Compound, System, Method, Remark, Result
gas-phase reaction Co(acac)(C4H6) → Co(C4H6) + acac, "C4H6: butadiene, acac: acetylacetonato", a collision-limit estimate on r2SCAN-D4//PBE0-D3(BJ), not checked against measurements; a ground state's spin is unsure, log10 of the upper limit to the high-pressure-limit rate constant (s⁻¹) at 200 °C -27.7; log10 of the upper limit to the high-pressure-limit rate constant (s⁻¹) at 300 °C -19.2; log10 of the upper limit to the high-pressure-limit rate constant (s⁻¹) at 400 °C -13.3
isolated neutral Si–Tl atom pair, "lowest state identified, atoms colliding head-on, vs. initial relative kinetic energy", scalar-relativistic CCSD(T), "not checked against measurements; lacks spin-orbit coupling, which matters here", closest-approach distance at 1 eV 1.967 angstrom; closest-approach distance at 3 eV 1.830 angstrom; closest-approach distance at 10 eV 1.605 angstrom; closest-approach distance at 30 eV 1.353 angstrom; closest-approach distance at 100 eV 1.070 angstrom
second transition state in the aqueous oxidation of the Si-Si bond of Si(OH)3-SiH3 (a cluster model of silicon) by H2O2, "6 further explicit waters, etchant at 1 mol/L, multistep oxidation; at this point: Si-O forms, Si-Si breaks, O-O breaks and 2 H transfers", B3LYP-D4/C-PCM, -, r(Si–Si_leaving) 2.465 angstrom; magnitude of the imaginary wavenumber 452 cm^-1
the gas-phase dissociation ZrCl3(OSiMe3) → ZrCl2(OSiMe3) + Cl, -, B2GP-PLYP-D3(BJ)//ωB97X-D3(BJ), not checked against measurements, bond dissociation energy at 0 K 5.07 eV